Simulation summary

r2SCAN gives YbZn2Ga2 [I4/mmm] a density of 8.10 g/cm³, an energy above competing phases of -17 meV/atom, a cohesive energy of 2.58 eV/atom and a states at Fermi level of 0.47 per eV per atom.